formula & symmetry & method & result \\
\hline
CdGeTeO6 & P312, no. 149 & GGA-PBEsol & C33 145.4 GPa; C44 37.56 GPa; VRH Poisson's ratio 0.315; isotropic aggregate VP 5.694 km s⁻¹; vt (polycrystal) 2.961 km s⁻¹; Debye temperature from elastic wave velocities 431.1 K \\
MgCu5 & P6/mmm & GGA-PBEsol & C33 236.2 GPa; C44 46.46 GPa; Drude plasma energy ħω_p averaged over directions 6.864 eV; basal-plane Drude plasma energy ħω_p 6.384 eV; c-axis Drude plasma frequency 7.735 eV; orientation-averaged ρλ product 9.235 10⁻¹⁶ Ω m² \\
LaRu2SiAs & I4mm, no. 107 & GGA-PBEsol & C33 185.0 GPa; C44 84.65 GPa; Drude plasma energy ħω_p averaged over directions 4.053 eV; basal-plane Drude plasma energy ħω_p 3.197 eV; c-axis Drude plasma frequency 5.371 eV; orientation-averaged ρλ product 15.58 10⁻¹⁶ Ω m² \\
Y3PdGa2 & P4/mmm & GGA-PBEsol & C33 102.6 GPa; C44 43.02 GPa; VRH Poisson's ratio 0.307; isotropic aggregate VP 4.384 km s⁻¹; vt (polycrystal) 2.314 km s⁻¹; Debye temperature from elastic wave velocities 276.7 K \\
Y2ZrP3 & I4/mmm, no. 139 & HSE & C33 261.7 GPa; C44 57.67 GPa; VRH Poisson's ratio 0.216; isotropic aggregate VP 6.584 km s⁻¹; vt (polycrystal) 3.961 km s⁻¹; Debye temperature from elastic wave velocities 473.2 K \\
Li2TlPO4 & I-42m & GAM & C33 80.34 GPa; C44 10.17 GPa; VRH Poisson's ratio 0.381 \\
BaAu2Ga2 & I4/mmm & GGA-PBEsol & C33 87.55 GPa; C44 30.93 GPa; VRH Poisson's ratio 0.375; isotropic aggregate VP 3.126 km s⁻¹; vt (polycrystal) 1.397 km s⁻¹; Debye temperature from elastic wave velocities 166.3 K \\
NbNi2Si3 & P-4m2, no. 115 & HSE & C33 274.5 GPa; C44 46.91 GPa; VRH Poisson's ratio 0.338; isotropic aggregate VP 6.755 km s⁻¹; vt (polycrystal) 3.345 km s⁻¹; Debye temperature from elastic wave velocities 463.4 K \\
V2Pd3 & I4/mmm & GGA-PBEsol & C33 323.0 GPa; C44 117.8 GPa; VRH Poisson's ratio 0.309; isotropic aggregate VP 5.791 km s⁻¹; vt (polycrystal) 3.046 km s⁻¹; Debye temperature from elastic wave velocities 422.8 K \\
BaAgSn & P-6m2 & GGA-PBEsol & C33 29.14 GPa; C44 24.43 GPa; VRH Poisson's ratio 0.276; isotropic aggregate VP 3.045 km s⁻¹; vt (polycrystal) 1.694 km s⁻¹; Debye temperature from elastic wave velocities 181.4 K \\
BaZrV2O8 & P-3m1, no. 164 & HISS+SOC & C33 99.83 GPa; C44 28.80 GPa; VRH Poisson's ratio 0.311; isotropic aggregate VP 5.456 km s⁻¹; vt (polycrystal) 2.859 km s⁻¹; Debye temperature from elastic wave velocities 373.8 K \\
Ti4AgAl3 & I4/mmm & HSE & C33 177.3 GPa; C44 102.6 GPa; VRH Poisson's ratio 0.290; isotropic aggregate VP 6.418 km s⁻¹; vt (polycrystal) 3.488 km s⁻¹; Debye temperature from elastic wave velocities 458.1 K \\